Calculated properties

Crystal & Symmetry & Theory & Formation energy [eV/atom] \\
\hline
monoclinic Pd$_3$Cu$_7$ & C2/m & HSE06 & -0.2 \\